| Compound | Space group | System | Functional | Remark | Result |
|---|---|---|---|---|---|
| HfTa2Nb4N7 | #12 | - | PBEsol | - | density of states within about 0.4 eV of the Fermi level 0.379 states/eV per atom |
| Ge2SiC | P-4m2 | P substituting for Si, 1 in 8 | GFN1-xTB (tight binding) | - | density of states within about 0.4 eV of the Fermi level 0.163 states/eV per atom |
| cubic palladium disulfide | - | - | r2SCAN | - | density of states within about 0.4 eV of the Fermi level 0.552 states/eV per atom |
| Ni3Ag3Al2 | #25 | substitutional cadmium impurity at the aluminum site (site 1 of 2), dopant: Cd, 12.5% | PBE | - | density of states within about 0.4 eV of the Fermi level 0.606 states/eV per atom |
| BeNi3Al2 | #65 | neutral aluminum on the nickel site (12-fold site), 24-atom simulation cell | LAK | - | density of states within about 0.4 eV of the Fermi level 0.393 states/eV per atom |
| MnV3Al2B4 | #8 | - | LDA | - | density of states within about 0.4 eV of the Fermi level 0.704 states/eV per atom |
| SrHfZn3CdSb4 | Pm | - | PBEsol | - | density of states within about 0.4 eV of the Fermi level 0.359 states/eV per atom |
| PdSe2 | Pa-3 | - | LDA | - | density of states within about 0.4 eV of the Fermi level 0.584 states/eV per atom |
| trichromium silicide (Cr3Si) | #223 | substitutional vanadium impurity at the chromium site, 1/24 substitution | PBEsol | - | density of states within about 0.4 eV of the Fermi level 0.666 states/eV per atom |
| gold (Au) | #63 | substitutional silver, biaxial ε_∥ = +0.8% on (11-20), 12.5% Ag | AM05 | doubtful | density of states within about 0.4 eV of the Fermi level 0.279 states/eV per atom |
| InGa3Te4 | #156 | - | PBE+D3(BJ) | - | density of states within about 0.4 eV of the Fermi level 0.034 states/eV per atom |
| TbYZr2Ru4Cu4 | #156 | - | PBEsol | - | density of states within about 0.4 eV of the Fermi level 1.279 states/eV per atom; spin polarisation near the Fermi level -31.45 %; largest spin moment on one atom 5.968 μB |
| Ti2GeSi3 | #21 | substitutional gallium impurity at the silicon site (site 1 of 3), dopant: Ga, 16.7% | WC | - | density of states within about 0.4 eV of the Fermi level 0.453 states/eV per atom |
| HfNbSnS6 | P3m1 | neutral S vacancy (site 1 of 6), 36-atom cell | r2SCAN | - | density of states within about 0.4 eV of the Fermi level 0.246 states/eV per atom |
| TiNb3Co8 | #115 | neutral cobalt vacancy (site 1 of 2), 24-atom simulation cell | PBEsol | - | density of states within about 0.4 eV of the Fermi level 1.459 states/eV per atom; spin polarisation near the Fermi level -0.71 % |
| orthorhombic platinum silicide | - | substitutional tin impurity at the silicon site, 1/16 substitution | r2SCAN | - | density of states within about 0.4 eV of the Fermi level 0.231 states/eV per atom |